DFT results

According to r2SCAN, V3NiO (space group Cmcm) (no spin) has a formation energy of -0.9 eV per atom.